Simulation summary

formula	space group	case	functional	remark	calculated VBM–CBM gap [eV]
ScIrGa	P-62m	(10-10) surface, 12.1 Å film	r2SCAN meta-GGA	-	0.0
Sc2ZrTi3Mn2P4	Cm	-	r2SCAN meta-GGA	doubtful	0.0
VGeSb	#129	(100) face, thickness t = 9.0 Å	r2SCAN meta-GGA	-	0.0
HfRhPdSn	#216	(110) face, thickness t = 6.9 Å	DFT-LDA	-	0.0
Y6PSe3S2	C2/m	(010) surface, 5.9 Å film	r2SCAN meta-GGA	-	0.0
SrNiCuSi	#187	(11-20) face, thickness t = 8.1 Å	GAM	-	0.0
SmCuSi	#194	-	HSE06 hybrid DFT	-	0.0
Ta4RhGa	#97	-	HSEsol+SOC	-	0.0
RbScHgBr6	#149	(11-20) face, thickness t = 10.6 Å	HSE06 hybrid DFT	-	3.3
YPtZnAl2	I4mm	(100) surface, 8.2 Å film	HSE06 hybrid DFT	-	0.0
Nb3N2	R-3c	-	TM	-	0.0
Pt4NiCu4	-	(001) surface slab, thickness ≈ 7 Å, indices referred to the ordered cell, Li substituted for the outermost Cu	HSE06 hybrid DFT	-	0.0
Au3Mg2Cu2	I4mm	-	r2SCAN meta-GGA	-	0.0
La4Ru4SnGeSi2	#107	-	DFT-LDA	-	0.0
La6CuAuAl6Si4	P-62m	-	HSE06 hybrid DFT	-	0.0
Fe2PtPdNi2	#123	(110) face, thickness t = 11.1 Å	HSE06 hybrid DFT	-	0.0